Simulation summary

Formula, Space group, Case, Functional, Remark, Result
CdHgSeTe, Pmm2, -, PBEsol, -, atomic volume 31.5 A^3/atom
Mn3FePt4, P4/mmm, -, PET-OMat-S (machine-learned potential), not the ground state, second-order elastic constant C44 90.14 GPa; isotropic Poisson ratio (VRH) 0.304; vL (polycrystal) 4.322 km s⁻¹; transverse acoustic velocity vT in polycrystalline form 2.295 km s⁻¹; Debye temperature (elastic) 311.8 K
HfV2In intermetallic, "P4/mmm, #123", same cell size and shape as HfZr2In, r²SCAN, -, transverse acoustic velocity vT in polycrystalline form 2.198 km s⁻¹; Debye temperature (elastic) 256.5 K
Ta2W2Ir intermetallic, "I4/mmm, #139", -, PBEsol, without LO-TO splitting, highest Γ-point phonon frequency 194 cm^-1
Mg2SSe, "P-4m2, #115", under uniaxial strain of -3% in the [100] direction, LDA, -, electron effective mass m* 0.23 m0
AlAuSTe, "I2_12_12_1, #24", -, LDA, -, theoretical smallest valence-to-conduction band gap at the same k-point 0.189 eV
cubic antiperovskite Ca3GeO, -, -, PBEsol, -, vL (polycrystal) 6.285 km s⁻¹; transverse acoustic velocity vT in polycrystalline form 3.955 km s⁻¹; Debye temperature (elastic) 473.4 K
PdIn3Bi3 intermetallic, "I4mm, #107", -, OFR2, doubtful, DOS within ~0.2 eV of EF 0.473 states/eV per atom
AgFPbTe, "P4/nmm, #129", -, SevenNet-l3i5 (machine-learned potential), -, atomic volume 23.6 A^3/atom
Al4AsInN4, "I-4, #82", -, PBEsol, -, atomic volume 13.3 A^3/atom
Ag2FeGeSe4, Pmn21, -, optB88-vdW, not the ground state, largest local magnetic moment (spin contribution) 3.069 μ_B
AgBC4N4, P-43m, at 6 GPa, vdW-DF-cx, doubtful, orientationally averaged effective hole mass (harmonic average) 2.886 m0
C4H6O2, "P2_1/c, #14", at 1.5 gigapascals, RS-DDH, -, theoretical energy band gap 8.98 eV
La4Rh4InGa intermetallic, "C2/m, #12", -, r²SCAN, -, atomic volume 22.7 A^3/atom
In4Sb2SeSn, "I-42m, #121", -, SCAN, doubtful: it includes the strain energy of another functional's geometry, formation energy -0.23 eV atom⁻¹
S2Se5TeTi4, "P3m1, #156", -, r²SCAN, doubtful: it includes the strain energy of another functional's geometry, formation energy -1.29 eV atom⁻¹